DFT results

Crystal & Symmetry & Method & Calculated Eg [eV] \\
\hline
CaAs2O6 & P-31m & HSE06 & 5.8 \\